Computed values

r2SCAN+rVV10 gives BuOH adsorbed on hydroxylated monoclinic ZrO2(-111), with 4.5 bridging OH per nm² (adsorbed without dissociation, 0.75/nm²) (remark: a bond of the surface opens) a deformation energy of the surface of 0.72 eV, a ΔE_def of the adsorbate of 0.25 eV, an interaction energy of adsorbate and substrate frozen in their adsorbed geometries of -2.50 eV and an E_ads,nl (nonlocal dispersion part of the adsorption energy) of -0.37 eV. r2SCAN+rVV10 gives H2O on OH-terminated Si(111), all top-layer Si dangling bonds capped by OH (adsorbed without dissociation, 0.87/nm²) (remark: an idealized termination) a deformation energy of the surface of 0.11 eV, a ΔE_def of the adsorbate of 0.01 eV, an interaction energy of adsorbate and substrate frozen in their adsorbed geometries of -0.95 eV, an E_ads,nl (nonlocal dispersion part of the adsorption energy) of -0.10 eV, a change in vibrational zero-point energy (ZPE) due to adsorption of 0.12 eV and a largest harmonic wavenumber of the adsorbed species of 3595 1/cm. r2SCAN+rVV10 gives SiH2I2 adsorbed on a free monolayer of MoS2, with one top S in 16 missing (coverage 0.72 per nm², intact) a deformation energy of the surface of 0.00 eV, a ΔE_def of the adsorbate of 0.00 eV, an interaction energy of adsorbate and substrate frozen in their adsorbed geometries of -0.51 eV, an E_ads,nl (nonlocal dispersion part of the adsorption energy) of -0.37 eV, a change in vibrational zero-point energy (ZPE) due to adsorption of 0.01 eV and a largest harmonic wavenumber of the adsorbed species of 2257 1/cm. r2SCAN+rVV10 predicts that Hf(NEtMe)4 adsorbed on bare NiSi(010), in the setting Pnma, whose b is the shortest axis (adsorbed without dissociation, 0.44/nm²) (remark: the thin slab distorts; the surface is metastable, as it has a lower form) has a deformation energy of the surface of 0.64 eV, a ΔE_def of the adsorbate of 2.49 eV, an interaction energy of adsorbate and substrate frozen in their adsorbed geometries of -6.25 eV and an E_ads,nl (nonlocal dispersion part of the adsorption energy) of -1.39 eV. r2SCAN+rVV10 gives Ta(NMe2)5 adsorbed on Mo(110), with half a layer of O in threefold hollows (2×1) (adsorbed without dissociation, 0.89/nm²) (remark: at best metastable, as a reacted form is lower in r2SCAN+rVV10) a deformation energy of the surface of 0.04 eV, a ΔE_def of the adsorbate of 0.14 eV, an interaction energy of adsorbate and substrate frozen in their adsorbed geometries of -1.58 eV and an E_ads,nl (nonlocal dispersion part of the adsorption energy) of -1.04 eV. r2SCAN+rVV10 gives SiH(NMe2)3 adsorbed on bare anatase TiO2(101) (adsorbed without dissociation, 0.86/nm²) (remark: at best metastable, as a reacted form is lower in r2SCAN+rVV10) a deformation energy of the surface of 0.55 eV, a ΔE_def of the adsorbate of 0.94 eV, an interaction energy of adsorbate and substrate frozen in their adsorbed geometries of -2.97 eV and an E_ads,nl (nonlocal dispersion part of the adsorption energy) of -0.78 eV. r2SCAN+rVV10 predicts that imidazole adsorbed on dried amorphous SiO2, with strained, exposed Si and 1.4 free OH per nm² (adsorbed without dissociation, 0.69/nm²) (remark: one small patch, and a learned potential made the glass; the surface is metastable, as it has a lower form) has a deformation energy of the surface of 1.15 eV, a ΔE_def of the adsorbate of 0.09 eV, an interaction energy of adsorbate and substrate frozen in their adsorbed geometries of -3.20 eV and an E_ads,nl (nonlocal dispersion part of the adsorption energy) of -0.24 eV. r2SCAN+rVV10 predicts that clean RuAl(110) with adsorbed SiBr4 (adsorbed without dissociation, 1.00/nm²) (remark: at best metastable, as a reacted form is lower in r2SCAN+rVV10) has a deformation energy of the surface of 0.09 eV, a ΔE_def of the adsorbate of 0.04 eV, an interaction energy of adsorbate and substrate frozen in their adsorbed geometries of -1.39 eV, an E_ads,nl (nonlocal dispersion part of the adsorption energy) of -0.55 eV, a change in vibrational zero-point energy (ZPE) due to adsorption of 0.01 eV and a largest harmonic wavenumber of the adsorbed species of 481 1/cm. r2SCAN+rVV10 predicts that SiPh(OMe)3 adsorbed on hydroxylated monoclinic HfO2(-111), with 2.3 terminal OH and 2.3 bridging OH per nm² (adsorbed without dissociation, 0.76/nm²) has a deformation energy of the surface of 0.53 eV, a ΔE_def of the adsorbate of 1.87 eV, an interaction energy of adsorbate and substrate frozen in their adsorbed geometries of -4.70 eV and an E_ads,nl (nonlocal dispersion part of the adsorption energy) of -0.93 eV. r2SCAN+rVV10 predicts that Si(OEt)4 adsorbed on bare amorphous InGaZnO4 (adsorbed without dissociation, 0.86/nm²) (remark: one small patch, and a learned potential made the glass; at best metastable, as a reacted form is lower in r2SCAN+rVV10) has a deformation energy of the surface of 1.50 eV, a ΔE_def of the adsorbate of 3.93 eV, an interaction energy of adsorbate and substrate frozen in their adsorbed geometries of -7.92 eV and an E_ads,nl (nonlocal dispersion part of the adsorption energy) of -0.77 eV. r2SCAN+rVV10 predicts that BH3 adsorbed on hydroxylated α-Al2O3(0001), with 15.3 bridging OH per nm² (coverage 0.73 per nm², intact) has a deformation energy of the surface of 0.32 eV, a ΔE_def of the adsorbate of 0.84 eV, an interaction energy of adsorbate and substrate frozen in their adsorbed geometries of -2.86 eV, an E_ads,nl (nonlocal dispersion part of the adsorption energy) of -0.16 eV, a change in vibrational zero-point energy (ZPE) due to adsorption of 0.15 eV and a largest harmonic wavenumber of the adsorbed species of 2450 1/cm. r2SCAN+rVV10 predicts that HNMe2 adsorbed on a free monolayer of h-BN (adsorbed without dissociation, 0.74/nm²) has a deformation energy of the surface of 0.02 eV, a ΔE_def of the adsorbate of 0.00 eV, an interaction energy of adsorbate and substrate frozen in their adsorbed geometries of -0.34 eV and an E_ads,nl (nonlocal dispersion part of the adsorption energy) of -0.19 eV. r2SCAN+rVV10 gives tricarbonyl(1,3-cyclohexadiene)ruthenium adsorbed on bare θ-TaN(0001), ending in Ta (coverage 1.12 per nm², intact) (remark: the surface is metastable, as it has a lower form) a deformation energy of the surface of 0.44 eV, a ΔE_def of the adsorbate of 7.87 eV, an interaction energy of adsorbate and substrate frozen in their adsorbed geometries of -16.57 eV and an E_ads,nl (nonlocal dispersion part of the adsorption energy) of -1.14 eV. r2SCAN+rVV10 predicts that atomic H adsorbed on bare tetragonal SrTiO3(001), TiO2-ended (θ = 0.83 nm⁻²) (remark: a self-trapped state could be lower; the gap nearly closes, so it's sensitive to the cell and method; the real surface's reconstruction is left out) has a deformation energy of the surface of 1.47 eV, an interaction energy of adsorbate and substrate frozen in their adsorbed geometries of -4.20 eV, an E_ads,nl (nonlocal dispersion part of the adsorption energy) of -0.03 eV, a change in vibrational zero-point energy (ZPE) due to adsorption of 0.32 eV and a largest harmonic wavenumber of the adsorbed species of 3582 1/cm. r2SCAN+rVV10 gives H2O2 adsorbed on β-Si3N4(0001) carrying 6.0 F atoms and 6.0 NH groups per square nanometre (adsorbed without dissociation, 0.67/nm²) a deformation energy of the surface of 0.05 eV, a ΔE_def of the adsorbate of 0.00 eV, an interaction energy of adsorbate and substrate frozen in their adsorbed geometries of -0.64 eV, an E_ads,nl (nonlocal dispersion part of the adsorption energy) of -0.16 eV, a change in vibrational zero-point energy (ZPE) due to adsorption of 0.07 eV and a largest harmonic wavenumber of the adsorbed species of 3740 1/cm. r2SCAN+rVV10 predicts that MeNH2 adsorbed on bare Ru(0001) (coverage 0.99 per nm², intact) has a deformation energy of the surface of 0.05 eV, a ΔE_def of the adsorbate of 0.02 eV, an interaction energy of adsorbate and substrate frozen in their adsorbed geometries of -1.59 eV and an E_ads,nl (nonlocal dispersion part of the adsorption energy) of -0.30 eV. r2SCAN+rVV10 gives H2S/H/Si0.5Ge0.5(100)-(2×1) with 1 ML H, i.e. one H per surface dimer atom (adsorbed without dissociation, 0.82/nm²) (remark: one random arrangement of the alloy) a deformation energy of the surface of 0.01 eV, a ΔE_def of the adsorbate of 0.00 eV, an interaction energy of adsorbate and substrate frozen in their adsorbed geometries of -0.23 eV, an E_ads,nl (nonlocal dispersion part of the adsorption energy) of -0.14 eV, a change in vibrational zero-point energy (ZPE) due to adsorption of 0.04 eV and a largest harmonic wavenumber of the adsorbed species of 2688 1/cm. r2SCAN+rVV10 gives CH4 on clean Co(0001) (adsorbed without dissociation, 1.19/nm²) a deformation energy of the surface of 0.00 eV, a ΔE_def of the adsorbate of 0.00 eV, an interaction energy of adsorbate and substrate frozen in their adsorbed geometries of -0.16 eV, an E_ads,nl (nonlocal dispersion part of the adsorption energy) of -0.12 eV, a change in vibrational zero-point energy (ZPE) due to adsorption of 0.01 eV and a largest harmonic wavenumber of the adsorbed species of 3134 1/cm. r2SCAN+rVV10 gives hexafluoroacetylacetone (enol) adsorbed on TiN(111), with a full layer of O in the places of the next N (adsorbed without dissociation, 1.08/nm²) (remark: an idealized termination; a bond of the surface opens) a deformation energy of the surface of 2.16 eV, a ΔE_def of the adsorbate of 0.87 eV, an interaction energy of adsorbate and substrate frozen in their adsorbed geometries of -4.00 eV and an E_ads,nl (nonlocal dispersion part of the adsorption energy) of -0.44 eV. r2SCAN+rVV10 gives Me3SiNMe2/Al(111) (clean surface) (adsorbed without dissociation, 0.91/nm²) a deformation energy of the surface of 0.42 eV, a ΔE_def of the adsorbate of 0.29 eV, an interaction energy of adsorbate and substrate frozen in their adsorbed geometries of -1.33 eV and an E_ads,nl (nonlocal dispersion part of the adsorption energy) of -0.44 eV. r2SCAN+rVV10 predicts that SiH2Cl2 adsorbed on hydroxylated β-Ga2O3(010), with 5.8 terminal OH and 5.8 bridging OH per nm² (coverage 0.73 per nm², intact) (remark: at best metastable, as a reacted form is lower in r2SCAN+rVV10; a bond of the surface opens) has a deformation energy of the surface of 2.93 eV, a ΔE_def of the adsorbate of 3.75 eV, an interaction energy of adsorbate and substrate frozen in their adsorbed geometries of -7.71 eV, an E_ads,nl (nonlocal dispersion part of the adsorption energy) of -0.49 eV, a change in vibrational zero-point energy (ZPE) due to adsorption of 0.08 eV and a largest harmonic wavenumber of the adsorbed species of 1994 1/cm. r2SCAN+rVV10 predicts that SiMe2(NMe2)2 adsorbed on hydroxylated rutile SnO2(110), with 4.7 terminal OH and 4.7 bridging OH per nm² (adsorbed without dissociation, 0.78/nm²) has a deformation energy of the surface of 0.24 eV, a ΔE_def of the adsorbate of 0.23 eV, an interaction energy of adsorbate and substrate frozen in their adsorbed geometries of -1.26 eV and an E_ads,nl (nonlocal dispersion part of the adsorption energy) of -0.53 eV. r2SCAN+rVV10 predicts that Sn(NMe2)4 adsorbed on a free sheet of graphene (adsorbed without dissociation, 0.77/nm²) has a deformation energy of the surface of 0.00 eV, a ΔE_def of the adsorbate of 0.13 eV, an interaction energy of adsorbate and substrate frozen in their adsorbed geometries of -0.82 eV and an E_ads,nl (nonlocal dispersion part of the adsorption energy) of -0.56 eV. r2SCAN+rVV10 predicts that InMe3 adsorbed on bare Ta(110) (coverage 0.81 per nm², intact) (remark: at best metastable, as a reacted form is lower in r2SCAN+rVV10) has a deformation energy of the surface of 0.75 eV, a ΔE_def of the adsorbate of 2.96 eV, an interaction energy of adsorbate and substrate frozen in their adsorbed geometries of -6.26 eV and an E_ads,nl (nonlocal dispersion part of the adsorption energy) of -0.53 eV. r2SCAN+rVV10 gives SiMe2(NMe2)2 adsorbed on bare W(110) (coverage 0.88 per nm², intact) (remark: at best metastable, as a reacted form is lower in r2SCAN+rVV10) a deformation energy of the surface of 0.25 eV, a ΔE_def of the adsorbate of 0.89 eV, an interaction energy of adsorbate and substrate frozen in their adsorbed geometries of -3.07 eV and an E_ads,nl (nonlocal dispersion part of the adsorption energy) of -0.99 eV. r2SCAN+rVV10 predicts that EtOH adsorbed on hydroxylated bixbyite Y2O3(111), with 3.1 bridging OH per nm² (adsorbed without dissociation, 0.52/nm²) (remark: at best metastable, as a reacted form is lower in r2SCAN+rVV10; a bond of the surface opens) has a deformation energy of the surface of 0.29 eV, a ΔE_def of the adsorbate of 0.11 eV, an interaction energy of adsorbate and substrate frozen in their adsorbed geometries of -1.61 eV and an E_ads,nl (nonlocal dispersion part of the adsorption energy) of -0.22 eV. r2SCAN+rVV10 predicts that MoO2Cl2 adsorbed on bare Ni(111) (coverage 1.20 per nm², intact) (remark: at best metastable, as a reacted form is lower in r2SCAN+rVV10) has a deformation energy of the surface of 0.28 eV, a ΔE_def of the adsorbate of 3.73 eV, an interaction energy of adsorbate and substrate frozen in their adsorbed geometries of -6.45 eV, an E_ads,nl (nonlocal dispersion part of the adsorption energy) of -0.66 eV, a change in vibrational zero-point energy (ZPE) due to adsorption of -0.01 eV and a largest harmonic wavenumber of the adsorbed species of 993 1/cm. r2SCAN+rVV10 predicts that RuCp2 adsorbed on a free monolayer of WS2 (coverage 0.72 per nm², intact) has a deformation energy of the surface of 0.00 eV, a ΔE_def of the adsorbate of 0.00 eV, an interaction energy of adsorbate and substrate frozen in their adsorbed geometries of -0.47 eV and an E_ads,nl (nonlocal dispersion part of the adsorption energy) of -0.36 eV. r2SCAN+rVV10 predicts that MoOCl4 on clean Cu(111) (adsorbed without dissociation, 1.14/nm²) (remark: at best metastable, as a reacted form is lower in r2SCAN+rVV10) has a deformation energy of the surface of 0.10 eV, a ΔE_def of the adsorbate of 0.57 eV, an interaction energy of adsorbate and substrate frozen in their adsorbed geometries of -3.67 eV, an E_ads,nl (nonlocal dispersion part of the adsorption energy) of -0.74 eV, a change in vibrational zero-point energy (ZPE) due to adsorption of 0.00 eV and a largest harmonic wavenumber of the adsorbed species of 1050 1/cm. r2SCAN+rVV10 predicts that AlMe2Cl adsorbed on AlN(0001), with NH2 on three in four of the top Al atoms and NH3 on the rest (adsorbed without dissociation, 1.00/nm²) (remark: the slab has an unscreened polarization field) has a deformation energy of the surface of 0.57 eV, a ΔE_def of the adsorbate of 0.70 eV, an interaction energy of adsorbate and substrate frozen in their adsorbed geometries of -2.68 eV and an E_ads,nl (nonlocal dispersion part of the adsorption energy) of -0.36 eV.